First-principles data

crystal	space group	case	method	remark	result
C1 Ge6 Si2 Sn1	Cm, #8	-	PBEsol	-	volume 20.7 Å³/atom
UReB4	Cmmm	(010) surface, 13.9 Å film	r2SCAN	-	surface energy 2.79 J/m2
Ti3Rh2Pt2	C2/m	Al substituting for Pt, 1 in 8	PBEsol	-	substitution energy 0.52 eV
magnesium metasilicate ilmenite	-	W atom occupying a Mg lattice site, 1 in 14	r2SCAN+rVV10	-	net spin moment of the cell 2 μB; largest spin moment on one atom 1.090 μB
Sr5O4	I4/m	-	r2SCAN+D3(BJ)-ATM	doubtful: the gap is so narrow that the bands may be crossed or inverted	calculated band gap 0.05 eV
Ge1 O4 U1	I4<sub>1</sub>/a, #88	-	MS-B86bl	-	largest spin moment on one atom 1.964 μB
Ge1 Pd1 Te1	P2<sub>1</sub>3, #198	neutral Pd-on-Te antisite defect, 24-atom cell, from the pure elements	MS-PBEl	doubtful: it includes the strain energy of another functional's geometry	formation energy 1.57 eV
Hf1 S1 Se3 Zr1	Cm, #8	sheet, 1 layer	HSE06+D3	-	calculated smallest direct gap 1.380 eV
Ca2AgAl7	P-4m2	-	SOGGA	-	density of states within about 0.4 eV of the Fermi level 0.274 states/eV per atom
SrSiV2O8	P-3	(10-10) surface, 4.6 Å film	HSE06	-	ionization potential 8.34 eV
(11-20)-oriented As1 Hg1 P1 surface	R3m, #160	3.5 Å film	HISS+SOC	-	work function 4.45 eV
Nb4 S1 Se7	P3m1, #156	-	GFN1-xTB (tight binding)	doubtful: it relaxed to a cell whose proportions differ from the given one's by over 8%	density of states within about 0.4 eV of the Fermi level 1.052 states/eV per atom; energy of mixing from NbSe2 and NbS2 in the P-3m1 structure -34.11 meV/atom
(1 1 0)-oriented lithium cadmium borate surface	P-1, #2	13.1 Å film	HSE06	-	calculated smallest direct gap 3.973 eV
Y3Ag2In	P4/mmm	(110) surface, 7.6 Å film	r2SCAN	-	mean distance to the nearest neighbour 3.082 Å; distance between the film's outermost nuclei 5.345 Å; shortest distance between two atoms 2.944 Å
Co2 Si3 V1	R3m, #160	Mn atom occupying a Co lattice site (next to 5 Si and 3 V), 1 in 8	HSE06	-	substitution energy 2.59 eV
Mg3 N1 Zn1	Pm-3m, #221	-	HSE12s	-	density of states within about 0.4 eV of the Fermi level 0.264 states/eV per atom; shear modulus (Hill average) 51.86 GPa; Young's modulus (Hill average) 126.8 GPa; elastic constant C11 128.6 GPa; elastic constant C12 49.89 GPa; elastic constant C44 62.40 GPa